Calculated properties

Formula & Symmetry & Theory & Volume [Å³/atom] \\
\hline
TaNbCN & P-1 & r²SCAN & 11.1 \\
Ga$_2$B$_2$N$_3$As & R3m & r²SCAN & 10.7 \\